crystal; space group; system; method; spin density integrated over the atom's Voronoi cell [electrons]
4H-SiC; P63mc; C on Si's site next to interstitial H, 4H polytype, charge 0, spin 1/2, on the hexagonal site of Si, about Cs symmetry, nucleus: C with 4 Si at 1.88 to 1.89 Å, 4.35 Å from the atom with the most spin, mean of 2 alike; r²SCAN on HSE06 geometries; 0.018